Computed values

[r2SCAN+rVV10 with HSE06 band edges] NaYS2(0001) on top of Na2S(111): hole barrier from NaYS2 into Na2S = -0.372 eV, electron barrier from Na2S into NaYS2 = -0.776 eV
[r2SCAN+rVV10 with HSE06 band edges] CdTe(100) on top of AgScO2(01-12): hole barrier from CdTe into AgScO2 = 1.48 eV, electron barrier from AgScO2 into CdTe = -0.749 eV
[r2SCAN+rVV10 with HSE06 band edges] Si3Ge(110) [diamond structure (100)] on top of Ge(110), coincidence cell 3: hole barrier from Si3Ge into Ge = -0.362 eV, electron barrier from Ge into Si3Ge = -0.208 eV
[r2SCAN+rVV10 with HSE06 band edges] BaZrO3(110) on top of Cu2O(110): hole barrier from BaZrO3 into Cu2O = -2.33 eV, electron barrier from Cu2O into BaZrO3 = 0.397 eV
[r2SCAN+rVV10 with HSE06 band edges] KCl(100) on top of ZnSnSb2(100): hole barrier from KCl into ZnSnSb2 = -2.85 eV, electron barrier from ZnSnSb2 into KCl = 3.38 eV
[r2SCAN+rVV10 with HSE06 band edges] BaO2H2(001) on top of ZnO(10-10): hole barrier from BaO2H2 into ZnO = -1.13 eV, electron barrier from ZnO into BaO2H2 = 2.82 eV
[r2SCAN+rVV10 with HSE06 band edges] BiInO3(100) on top of SnO2(100): hole barrier from BiInO3 into SnO2 = 1.34 eV, electron barrier from SnO2 into BiInO3 = 2.33 eV
[r2SCAN+rVV10 with HSE06 band edges] La2O2Se(01-11) on top of orthorhombic BaTiO3(100): hole barrier from La2O2Se into BaTiO3 = 1.57 eV, electron barrier from BaTiO3 into La2O2Se = 1.31 eV
[r2SCAN+rVV10 with HSE06 band edges] P63/mmc K3Sb(0001) on Fm-3m Tl2PtCl6(111): hole barrier from K3Sb into Tl2PtCl6 = 2.01 eV, electron barrier from Tl2PtCl6 into K3Sb = 0.320 eV
[r2SCAN+rVV10 with HSE06 band edges] AlInAs2(100) [zincblende (110)] on top of Ba2PdF6(100): hole barrier from AlInAs2 into Ba2PdF6 = 3.14 eV, electron barrier from Ba2PdF6 into AlInAs2 = 0.513 eV
[r2SCAN+rVV10 with HSE06 band edges] PrScO3(101) on top of Si3Ge(110) [diamond structure (100)], coincidence cell 2 (remark: 4f levels left out): hole barrier from PrScO3 into Si3Ge = -3.36 eV, electron barrier from Si3Ge into PrScO3 = 1.88 eV
[r2SCAN+rVV10 with HSE06 band edges] RbLaS2(0001) on top of CaWO4(112): hole barrier from RbLaS2 into CaWO4 = 4.75 eV, electron barrier from CaWO4 into RbLaS2 = 2.60 eV
[r2SCAN+rVV10 with HSE06 band edges] rhombohedral MoS2(0001) on top of ZnPdF6(01-12): hole barrier from MoS2 into ZnPdF6 = 3.31 eV, electron barrier from ZnPdF6 into MoS2 = 0.820 eV
[r2SCAN+rVV10 with HSE06 band edges] cubic La2O3(110) on top of AlP(110): hole barrier from La2O3 into AlP = -2.08 eV, electron barrier from AlP into La2O3 = 0.567 eV
[r2SCAN+rVV10 with HSE06 band edges] SrZn2As2(0001) on top of MgI2(0001): hole barrier from SrZn2As2 into MgI2 = 3.00 eV, electron barrier from MgI2 into SrZn2As2 = -0.0502 eV
[r2SCAN+rVV10 with HSE06 band edges] R-3 ZnGeO3(0001) on F-43m CdS(111)A: hole barrier from ZnGeO3 into CdS = -1.29 eV, electron barrier from CdS into ZnGeO3 = 1.06 eV